Simulation summary

We ran ωB97M-V//ωB97X-D3(BJ) on gaseous Hf(SiMe3)(OMe)3 (name: trimethoxo(trimethylsilyl)hafnium) and found that its weight of Si-centered 3p orbitals in the vertical-ionization hole orbital is 43 %, its weight of Hf-centered 5d orbitals in the vertical-ionization hole orbital is 17 %, its weight of C-centered 2p orbitals in the vertical-ionization hole orbital is 11 %, its weight of Hf-centered 6s orbitals in the vertical-ionization hole orbital is 10 %, its weight of H-centered 1s orbitals in the vertical-ionization hole orbital is 8 % and its share of the vertical-ionization hole orbital not accounted for by the isolated atoms' occupied shells is 5 %. When gaseous Y(SiH3)3 (name: tris(silyl)yttrium) is calculated with ωB97M-V//ωB97X-D3(BJ), the weight of Si-centered 3p orbitals in the vertical-ionization hole orbital is 64 %, the weight of Y-centered 4d orbitals in the vertical-ionization hole orbital is 14 %, the weight of H-centered 1s orbitals in the vertical-ionization hole orbital is 9 %, the weight of Si-centered 3s orbitals in the vertical-ionization hole orbital is 7 %, the share of the vertical-ionization hole orbital not accounted for by the isolated atoms' occupied shells is 5 % and the √⟨r²⟩ of the orbital emptied upon vertical ionization is 2.4 Å. When gaseous SiCl2(NH2) (name: amidodichlorosilicon) is calculated with ωB97M-V//ωB97X-D3(BJ), the weight of Si-centered 3p orbitals in the vertical-ionization hole orbital is 30 %, the weight of Si-centered 3s orbitals in the vertical-ionization hole orbital is 26 %, the weight of Cl-centered 3p orbitals in the vertical-ionization hole orbital is 23 %, the weight of N-centered 2p orbitals in the vertical-ionization hole orbital is 16 %, the share of the vertical-ionization hole orbital not accounted for by the isolated atoms' occupied shells is 6 % and the √⟨r²⟩ of the orbital emptied upon vertical ionization is 1.8 Å. When gaseous SiCl2Br (name: bromodichlorosilyl radical) is calculated with ωB97M-V//ωB97X-D3(BJ), the weight of Si-centered 3p orbitals in the vertical-ionization hole orbital is 30 %, the weight of Si-centered 3s orbitals in the vertical-ionization hole orbital is 24 %, the weight of Cl-centered 3p orbitals in the vertical-ionization hole orbital is 24 %, the weight of Br-centered 4p orbitals in the vertical-ionization hole orbital is 16 %, the share of the vertical-ionization hole orbital not accounted for by the isolated atoms' occupied shells is 5 % and the √⟨r²⟩ of the orbital emptied upon vertical ionization is 1.9 Å. We ran ωB97M-V//ωB97X-D3(BJ) on gaseous SiMe2(iPr) (name: isopropyldimethylsilicon) and found that its weight of Si-centered 3p orbitals in the vertical-ionization hole orbital is 68 %, its weight of Si-centered 3s orbitals in the vertical-ionization hole orbital is 10 %, its weight of C-centered 2p orbitals in the vertical-ionization hole orbital is 10 %, its weight of H-centered 1s orbitals in the vertical-ionization hole orbital is 8 % and its √⟨r²⟩ of the orbital emptied upon vertical ionization is 1.8 Å. We ran ωB97M-V//ωB97X-D3(BJ) on gaseous Si2H6 (name: disilane) and found that its weight of Si-centered 3p orbitals in the vertical-ionization hole orbital is 69 %, its weight of H-centered 1s orbitals in the vertical-ionization hole orbital is 24 %, its share of the vertical-ionization hole orbital not accounted for by the isolated atoms' occupied shells is 6 % and its √⟨r²⟩ of the orbital emptied upon vertical ionization is 1.8 Å. When gaseous Si(tBu)F2 (name: (tert-butyl)difluorosilicon) is calculated with ωB97M-V//ωB97X-D3(BJ), the weight of Si-centered 3p orbitals in the vertical-ionization hole orbital is 44 %, the weight of Si-centered 3s orbitals in the vertical-ionization hole orbital is 18 %, the weight of C-centered 2p orbitals in the vertical-ionization hole orbital is 17 %, the weight of F-centered 2p orbitals in the vertical-ionization hole orbital is 10 %, the share of the vertical-ionization hole orbital not accounted for by the isolated atoms' occupied shells is 5 % and the √⟨r²⟩ of the orbital emptied upon vertical ionization is 1.8 Å. We ran ωB97M-V//ωB97X-D3(BJ) on gaseous SiMe(OMe)2 (name: dimethoxo(methyl)silicon) and found that its weight of Si-centered 3p orbitals in the vertical-ionization hole orbital is 42 %, its weight of Si-centered 3s orbitals in the vertical-ionization hole orbital is 20 %, its weight of O-centered 2p orbitals in the vertical-ionization hole orbital is 19 %, its weight of C-centered 2p orbitals in the vertical-ionization hole orbital is 6 %, its weight of H-centered 1s orbitals in the vertical-ionization hole orbital is 5 % and its share of the vertical-ionization hole orbital not accounted for by the isolated atoms' occupied shells is 6 %. When gaseous SiFCl2 (name: dichlorofluorosilyl radical) is calculated with ωB97M-V//ωB97X-D3(BJ), the weight of Si-centered 3p orbitals in the vertical-ionization hole orbital is 30 %, the weight of Si-centered 3s orbitals in the vertical-ionization hole orbital is 29 %, the weight of Cl-centered 3p orbitals in the vertical-ionization hole orbital is 29 %, the weight of F-centered 2p orbitals in the vertical-ionization hole orbital is 6 %, the share of the vertical-ionization hole orbital not accounted for by the isolated atoms' occupied shells is 6 % and the √⟨r²⟩ of the orbital emptied upon vertical ionization is 1.8 Å. We ran ωB97M-V//ωB97X-D3(BJ) on gaseous SiF(NH2)2 (name: diamidofluorosilicon) and found that its weight of Si-centered 3p orbitals in the vertical-ionization hole orbital is 35 %, its weight of Si-centered 3s orbitals in the vertical-ionization hole orbital is 26 %, its weight of N-centered 2p orbitals in the vertical-ionization hole orbital is 20 %, its weight of F-centered 2p orbitals in the vertical-ionization hole orbital is 6 %, its share of the vertical-ionization hole orbital not accounted for by the isolated atoms' occupied shells is 6 % and its √⟨r²⟩ of the orbital emptied upon vertical ionization is 1.6 Å. When gaseous SiH(SH) (name: hydrido(sulfanyl)silicon) is calculated with ωB97M-V//ωB97X-D3(BJ), the weight of Si-centered 3p orbitals in the vertical-ionization hole orbital is 44 %, the weight of Si-centered 3s orbitals in the vertical-ionization hole orbital is 27 %, the weight of S-centered 3p orbitals in the vertical-ionization hole orbital is 15 %, the weight of H-centered 1s orbitals in the vertical-ionization hole orbital is 10 % and the √⟨r²⟩ of the orbital emptied upon vertical ionization is 1.8 Å. We ran ωB97M-V//ωB97X-D3(BJ) on gaseous Si(NC4H8) (name: (pyrrolidino)silicon) and found that its weight of Si-centered 3p orbitals in the vertical-ionization hole orbital is 95 % and its √⟨r²⟩ of the orbital emptied upon vertical ionization is 1.8 Å.